DFT results

Compound, Space group, System, Functional, Remark, Result
rhombohedral perovskite lanthanum aluminate, -, gadolinium on the aluminum site, DD-RSH-CAM, a further charge may be stable, lower limit of the stable charge states 0.00 e
diamond cubic Si, Fd-3m, "In on Si's site next to Se on Si's site, charge 0, spin 1/2, about C3v symmetry, nucleus: Si with 4 Si at 2.35 to 2.36 Å, 5.82 Å from the atom with the most spin, mean of 3 alike", DFT-HSE06, probably depends on the cell's size, Voronoi atomic spin population ρ 0.004 electrons; site-projected net spin of s character (PAW sphere) 0.002 electrons; spin-up minus spin-down p occupation in the atom's PAW sphere 0.001 electrons
OH-terminated α-cristobalite SiO2(101) with 4.9 single Si-OH groups per nm², -, "band of the Ru-O stretch of O bonded to C and Ru (mixed with the skeletal bend at Ru bonded to four O; one mode per cell) at the reacting site after the step O-Ru(C5H5)* + HCOOH → O-Ru(O2CH)* + CpH (earlier: RuCp2 binds at O-H and loses Cp as CpH), 1.6 nm² cell", r2SCAN+rVV10, "not checked against measurements; the product may have lower forms; less sure, as it couples to atoms that were held", out-of-plane IR intensity per cell 17 km/mol
polar orthorhombic hafnium oxide, "Pca2_1, orthorhombic", "complex of magnesium on the hafnium site and lanthanum on the hafnium site, in its lowest form at each charge", DFT-HSE06, the supercell may bias an open shell's anisotropy; not checked against measurements, "hydrostatic strain-induced shift in formation energy for charge state q = 0 at ΔV/V = -1.5% 269 meV; hydrostatic strain-induced shift in formation energy for charge state q = 0 at ΔV/V = +1.5% -270 meV; formation energy at -2% (001) biaxial strain relative to the unstrained crystal, q = 0 262 meV; formation energy at +2% (001) biaxial strain relative to the unstrained crystal, q = 0 -317 meV; ΔE^f (q = 0, σ ∥ [100], ε = -1%) -63 meV; ΔE^f (q = 0, σ ∥ [100], ε = +1%) 57 meV"
intermediate of the gas-phase ligand exchange Co(acac)2 + AlH(CH3)2 → CoH(acac) + Al(acac)(CH3)2, -, "quartet, with both the old and the new bonds; acac: acetylacetonate", r2SCAN-D4//ωB97X-D3(BJ), not checked against measurements, H − H(separated reactants) at 298 K -138.0 kJ/mol
AbbA–BccB–CbbC–BaaB-stacked 4L GaSe, -, "sites lettered from the bottom, anions in capitals", r2SCAN+rVV10, not checked against measurements, share of the CBM partial charge density in layer 1 from the bottom 21 %; share of the CBM partial charge density in layer 2 from the bottom 32 %; share of the CBM partial charge density in layer 3 from the bottom 30 %; share of the CBM partial charge density in layer 4 from the bottom 17 %
aq. reaction forming Hf(OH)3(NH2) plus HfCl(OH)3 from HCl plus Hf(OH)3(NHHf(OH)3), -, "undissociated molecules at 1 mol/L in pure water, no explicit solvent", ωB97M-V/SMD//B3LYP-D4, checked against only a few measurements, reaction Gibbs energy ΔrG at 25 °C -106.3 kJ/mol
N in-diffusion at Ir(211) (stepped surface), -, "the most weakly bound atom of an adsorbed layer of 9.6 N atoms/nm² (7 per cell), with the others left on the surface, from its most stable site up to 2.15 Å deep to that 2.15 to 4.3 Å deep", BEEF-vdW + harmonic transition-state theory on rescaled rev-vdW-DF2 geometries and vibrations, not checked against measurements, "log₁₀ k (T = 200 °C, k in s⁻¹) -4.8; log₁₀ k (T = 300 °C, k in s⁻¹) -1.6; log₁₀ k (T = 400 °C, k in s⁻¹) 0.6"
AlSb, F-43m, interstitial Ag, r2SCAN+rVV10, the guest may have taken a host atom's site; this charge state isn't settled, "net atomic charge of Ag from Bader analysis, defect charge state -1 -0.37 e"
cubic Sc2O3, Ia-3, "interstitial Zr, in the lowest form on its migration path", DFT-PBEsol, not checked against measurements, "minimum principal component of the elastic dipole tensor, charge state +4, Fermi level at the valence band maximum (positive for expansion) 17.2 eV; intermediate principal value of the elastic dipole tensor (positive = expansive) for charge state +4, Fermi level at the VBM 18.2 eV; highest principal component of the elastic dipole tensor, P_max (charge state +4, Fermi level at the valence band maximum, positive for expansion of the host) 20.9 eV"
"atomic N adsorbed on GaN(0001), with three F for every four top Ga atoms", -, coverage 0.95 per nm², r2SCAN+rVV10, not checked against measurements; the slab has an unscreened polarization field; a bond of the surface opens, ΔE_ads (negative means binding) -2.07 eV; energy of adsorption from half an isolated N2 molecule 2.73 eV
ZnO (space group P6_3mc) doped with 5.9×10²⁰ cm⁻³ of Ca replacing 1.39% of the Zn atoms, -, "periodic array of neutral dopants, at the undoped r2SCAN lattice", DFT-r2SCAN, not checked against measurements, average linear lattice strain if the cell were allowed to relax 0.171 %; fractional change in the c lattice constant if the supercell were relaxed 0.081 %; lattice strain perpendicular to the c axis upon cell relaxation 0.215 %; dopant lattice expansion coefficient β = (Δa/a)/N 2.90 Å3; calculated energy gap change attributable purely to doping-induced lattice strain -0.006 eV
tetragonal MoSi2 (molybdenum disilicide), "I4/mmm, tetragonal", "rhodium on the molybdenum site, rich limits set by the pure elements or spontaneous vacancies, ignoring other compounds", PBEsol on r2SCAN geometries, not checked against measurements; may not be converged with the cell's size, "solution energy of Rh under Mo-rich conditions, relative to bulk Rh 1.04 eV; solution energy of Rh under Si-rich conditions, relative to bulk Rh -0.77 eV"
amorphous In-Ga-Zn oxide (In:Ga:Zn = 2:1:3), -, "O atom (bonded to 2 In and 1 Zn; 3.77 Å from the defect) at two interstitial H from a split H2 (charge 0; as one H on metal and a hydroxyl; the metals nearest to either H are Zn at 1.7 Å, Zn at 1.8 Å, Zn at 2.2 Å, In at 2.6 Å and In at 2.8 Å)", DFT-r2SCAN, not checked against measurements; a learned potential made the glass; with the core hole its sign may differ, "O 1s binding energy shift without final-state effects, relative to the O average in the defect-free film -0.76 eV; initial-state O 1s core-level shift (CLS) from the same atom's binding energy in the pristine structure 0.11 eV"
PH2(ads) → PH(ads) + H(ads) on Al-terminated NiAl(100), -, -, optB88-vdW//rev-vdW-DF2, not checked against measurements, ΔE of reaction with adsorbates at infinite separation -0.84 eV
amorphous Ga-Zn oxide (Ga:Zn = 5:1), -, "O atom (bonded to 2 Ga and 1 Zn; 2.46 Å from the defect) at interstitial H (charge -1; as H on metal; nearest metals Ga at 1.5 Å, Zn at 2.1 Å, Ga at 2.5 Å, Ga at 2.8 Å and Ga at 2.9 Å)", LAK on r2SCAN geometries, such values missed their lab check; a learned potential made the glass; usually not the lowest form at this charge, nuclear quadrupole coupling constant C_Q of ¹⁷O 5.18 MHz
the aqueous cleavage of the Si-Ge bond of Si(GeH3)3-GeH3 (a cluster model of SiGe) by NH2O⁻, -, "3 further explicit waters, etchant at 1 mol/L, associative path", LC-ωPBE-D3(BJ)/SMD//B3LYP-D4, this method missed its lab check, "Gibbs free energy of the reactant complex relative to the separated reactants at 25 °C 24.8 kJ/mol; Gibbs free energy of the first transition state (Si-O bond formation) relative to the separated reactants at 25 °C 42.6 kJ/mol; free energy of intermediate 1 (adduct) at 25 °C with respect to the separated reactants 18.4 kJ/mol; relative free energy of the bond-cleaved second intermediate bearing a new group on its center (25 °C, sum of isolated reactants set to zero) 56.2 kJ/mol; G(TS3, H transfer) − G(isolated reactants) at 25 °C 88.1 kJ/mol; G(product complex) − G(separated reactants) at 25 °C -14.8 kJ/mol"
CCHCHCCHC* → CCHCHC* + CHC* on CO/Rh(111) (CO precoverage = 4.0 nm⁻²), -, 1.01 nm² cell, optB88-vdW//rev-vdW-DF2, the same calculation in rev-vdW-DF2 missed its lab check on clean surfaces' barriers, "Ea from the adsorbed reactant 1.42 eV; reverse Ea relative to isolated adsorbed products 1.08 eV; ETS(covered) − ETS(clean), both relative to the gas phase -0.07 eV"
cubic yttrium oxide, -, "germanium on the yttrium site, charge 0, spin 1/2, on the Y site with 6 O at a mean 2.28 Å, about C3 symmetry, nucleus: Y with 6 O at 2.27 to 2.32 Å, 5.45 Å from the atom with the most spin, mean of 3 alike", DFT-HSE06, this charge is never the stable one; the isotropic part lacks core polarization, ⁸⁹Y hyperfine A-tensor eigenvalue of smallest magnitude -0.79 MHz; yttrium-89 principal hyperfine coupling of intermediate magnitude -0.80 MHz; ⁸⁹Y principal hyperfine coupling constant (largest in magnitude) -0.92 MHz
GaP (F-43m) with 6.25% of the Ga atoms replaced by Be (1.5×10²¹ cm⁻³), -, "periodic array of neutral dopants, at the undoped r2SCAN lattice, no spin-orbit coupling", DFT-r2SCAN, not checked against measurements, rigid-band EV − EF of the undoped host at the same hole density 0.335 eV; D(EF) for rigid bands of the pure host at matched hole density 7.3e+21 per eV per cm³
bare AlN(10-10), -, "surface Al atom (bonded to 3 N, and to F of the adsorbate; 0.1 Å below the adsorbate-free surface's top heavy atom) beside intact adsorbed hexafluorobutadiene, coverage 1.08 per nm²", PBEsol ΔSCF on r2SCAN+rVV10 geometries, "its lab check passed, but had no case like this; at best metastable, as a reacted form is lower", ΔBE(Al 2p3/2) vs. the substrate peak 0.72 eV
"elementary step SiH2I2* → SiHI2* + H* on the Si-precovered (15.8 per nm²) Si-terminated PtSi(011) surface, axes b < a < c", -, 1.58 nm² cell, rev-vdW-DF2, this method missed its lab check on clean surfaces' barriers; the search may have missed a lower arrangement of the layer; it binds differently on the clean surface, "ETS(covered) − ETS(clean), both relative to the gas phase 0.10 eV"
C6H15NO3 binding to [Ga(H2O)6]³⁺ in water (giving [Ga(C6H15NO3)(H2O)5]³⁺ + H2O), -, "ligand, in any protonation state: triethanolamine", ωB97M-V/SMD//B3LYP-D4 with 12 explicit outer waters, this method missed its lab check; the method's mean absolute error on like measurements is 2.5 log units, log K for binding at 25 °C 6.1; standard reaction Gibbs energy at 25 °C -34.7 kJ/mol
diamond-cubic Ge, Fd-3m, "Bi on Ge's site next to a vacancy of Ge, in its lowest form at each charge", DD-r2SCAN, the spin is unsure, E(0/-) - E_VBM 0.15 eV; pressure coefficient of ε(0/-1) − EV -6 meV/GPa; pressure coefficient of the energy separation from the (0/-1) level up to the CBM 54 meV/GPa
Ag, Fm-3m, C migration by the interstitial mechanism, RPBE + harmonic transition-state theory on rescaled r2SCAN geometries and vibrations, the same calculation in r2SCAN missed its lab check on diffusivities, log10 of the diffusion coefficient in m²/s at 100 °C -16.4; log10 of the diffusion coefficient in m²/s at 400 °C -11.4; log10 of the diffusion coefficient in m²/s at 800 °C -9.2; activation energy for diffusion from the Arrhenius slope at 400 °C 0.82 eV; log₁₀[D₀/(m² s⁻¹)] at 400 °C -5.3
surface-hydroxylated α-Al2O3(0001) with bridge-bonded OH at an areal density of 15.3 nm⁻², -, "band of the symmetric C-H stretch of CH3 bonded to Al (5 modes per cell) at the reacting site after the step O-SiMe3* + Al2Me6 → O-Al2Me5* + SiMe4 (earlier: SiMe3(NMe2) binds at O-H and loses NMe2 as HNMe2), 1.4 nm² cell", DFT-PBEsol, such values missed their lab check in r2SCAN+rVV10; the product may have lower forms, harmonic band position averaged over modes with intensities as weights 2911 cm-1
gas-phase oxidative addition Ir(EtCp)(CO) + Si2H6 → Ir(EtCp)(SiH3)2(CO), -, -, ωB97X-D3(BJ), -, "q_Hirshfeld(Ir) in the first reactant 0.02 e; Si-Si bond length (reacting bond, second reactant) 2.33 Å; MBO of the reacting Si–Si bond in reactant 2 0.95; net atomic charge of the reacting Si in reactant 2 by Hirshfeld partitioning 0.2 e"
shorted MIM capacitor with a wurtzite Al0.67Sc0.33N(0001) dielectric and Mo(110) electrodes, -, "8 cation planes thick, ordered alloy with zigzag chains of the rarer cation, bcc Mo strained to fit the film, abrupt single-domain model, with 1/3 H added for each outermost cation at its top interface, at the top electrode", RPBE on r2SCAN+rVV10 geometries, the same calculation in r2SCAN+rVV10 missed its lab check; includes any change in the interface's bonding, Φn(P away from electrode) − Φn(P toward electrode) -0.29 eV
reaction Co(acac)2* → Co(CH3C(O)CHC(CH2)O)(acac)* + H* on Co/Si-terminated CoSi(100) precovered with 5.1 CH3 per nm², -, "1.56 nm² cell, acac: acetylacetonate", optB88-vdW//rev-vdW-DF2, the same calculation in rev-vdW-DF2 missed its lab check on clean surfaces' barriers; it binds differently on the clean surface, "ETS(covered) − ETS(clean), both relative to the gas phase 2.19 eV"
gas-phase insertion reaction of SiCl2 with RhH(CO)4 giving Rh(SiHCl2)(CO)4, -, -, ωB97X-D3(BJ), -, Hirshfeld charge at the Rh center of the product 0.14 e; Hirshfeld charge at the Si center of the product 0.18 e
4H-SiC, P63mc, "N on C's site next to Ti on Si's site, 4H polytype, charge 0, spin 1/2, on the hexagonal site of C and the quasi-cubic site of Si, about Cs symmetry, nucleus: C with 3 Si at 1.83 to 1.85 Å and 1 Ti at 2.02 Å, 2.02 Å from the atom with the most spin, mean of 2 alike", DD-PBE0 on HSE06 geometries, -, ¹³C isotropic hyperfine parameter a_iso -9.27 MHz; dipolar ¹³C hyperfine coupling constant T (A∥ = a_iso + 2T) 0.56 MHz; Voronoi atomic spin population ρ 0.000 electrons
amorphous Ta2O5 surface with a coverage of 4.7 OH/nm², -, "etch step *Ta + *OH + HF(g) + H2O(g) → *Ta-F + H2O(g) + H2O(g) (HF turning OH into H2O, with H2O as the proton's relay), at a site with one Ta that starts bonded to O at 1.88, O at 1.89, O at 1.90, O at 1.91 and O at 2.05 Å, 1.27 nm² cell", RPBE//r2SCAN+rVV10, "not checked against measurements; one patch of a glass that a learned potential made; the surface is metastable, as it has a lower form", total adsorption energy of the two co-adsorbed reactants (negative for exothermic adsorption) -0.85 eV; reaction energy from separated reactants to separated products -0.50 eV; reaction energy from separated reactants to separated products at the most favorable site found -0.61 eV; reaction energy from separated reactants to adsorbed products -1.20 eV